Calculated properties

[PBE0-D3(BJ)] gas-phase reaction B(NH2)3 → B(NH2)2 + NH2: B-L bond length in the reactant (L = leaving ligand, bound through N) = 1.426 Å, total Mayer-Wiberg bond order to the leaving ligand = 1.15, relaxed force constant of the cleaved bond, before cleavage = 520 N/m, Bader charge of the leaving ligand in the reactant = -0.76 e, electronic dissociation energy with fragments kept at their geometries in the reactant = 537 kJ mol⁻¹
[PBE0-D3(BJ)] gas-phase reaction BMe2(NEtMe) → BMe2 + NEtMe: B-L bond length in the reactant (L = leaving ligand, bound through N) = 1.405 Å, total Mayer-Wiberg bond order to the leaving ligand = 1.34, relaxed force constant of the cleaved bond, before cleavage = 613 N/m, Bader charge of the leaving ligand in the reactant = -0.71 e, electronic dissociation energy with fragments kept at their geometries in the reactant = 536 kJ mol⁻¹
[PBE0-D3(BJ)] the gas-phase reaction BBr3(NH2Me) → BBr3 + MeNH2: B-L bond length in the reactant (L = leaving ligand, bound through N) = 1.602 Å, total Mayer-Wiberg bond order to the leaving ligand = 0.75, relaxed force constant of the cleaved bond, before cleavage = 237 N/m, Bader charge of the leaving ligand in the reactant = 0.07 e, electronic dissociation energy with fragments kept at their geometries in the reactant = 253 kJ mol⁻¹
[PBE0-D3(BJ)] gas-phase reaction BF3(py) → BF3 + pyridine, py: pyridine: B-L bond length in the reactant (L = leaving ligand, bound through N) = 1.656 Å, total Mayer-Wiberg bond order to the leaving ligand = 0.61, relaxed force constant of the cleaved bond, before cleavage = 164 N/m, Bader charge of the leaving ligand in the reactant = 0.12 e, electronic dissociation energy with fragments kept at their geometries in the reactant = 223 kJ mol⁻¹
[PBE0-D3(BJ)] gas-phase reaction BCl3(NMe3) → BCl3 + NMe3: B-L bond length in the reactant (L = leaving ligand, bound through N) = 1.648 Å, total Mayer-Wiberg bond order to the leaving ligand = 0.70, relaxed force constant of the cleaved bond, before cleavage = 185 N/m, Bader charge of the leaving ligand in the reactant = 0.10 e, electronic dissociation energy with fragments kept at their geometries in the reactant = 279 kJ mol⁻¹
[PBE0-D3(BJ)] gas-phase reaction BMe2(NEt2) → BMe2 + NEt2: B-L bond length in the reactant (L = leaving ligand, bound through N) = 1.403 Å, total Mayer-Wiberg bond order to the leaving ligand = 1.35, relaxed force constant of the cleaved bond, before cleavage = 617 N/m, Bader charge of the leaving ligand in the reactant = -0.71 e, electronic dissociation energy with fragments kept at their geometries in the reactant = 540 kJ mol⁻¹
[PBE0-D3(BJ)] gas-phase reaction BH2(NHtBu) → BH2 + NHtBu: B-L bond length in the reactant (L = leaving ligand, bound through N) = 1.384 Å, total Mayer-Wiberg bond order to the leaving ligand = 1.50, relaxed force constant of the cleaved bond, before cleavage = 688 N/m, Bader charge of the leaving ligand in the reactant = -0.70 e, electronic dissociation energy with fragments kept at their geometries in the reactant = 593 kJ mol⁻¹
[PBE0-D3(BJ)] gas-phase reaction BCl2(NC4H8) → BCl2 + NC4H8, NC4H8: pyrrolidino: B-L bond length in the reactant (L = leaving ligand, bound through N) = 1.381 Å, total Mayer-Wiberg bond order to the leaving ligand = 1.33, relaxed force constant of the cleaved bond, before cleavage = 692 N/m, Bader charge of the leaving ligand in the reactant = -0.67 e, electronic dissociation energy with fragments kept at their geometries in the reactant = 541 kJ mol⁻¹